Within PBEsol, Hg$_2$Mn$_2$MgTe$_5$ (Cm) (collinear AFM, moments changing sign from one (010) plane to the next) is found to have a maximum atom-resolved spin moment of 4.104 Bohr magnetons and a ΔE vs. FM start of -70.76 meV per Mn atom.
Within HSEsol, FeScLa$_2$O$_6$ (P$\bar{6}$m2) is found to have a maximum atom-resolved spin moment of 4.156 Bohr magnetons.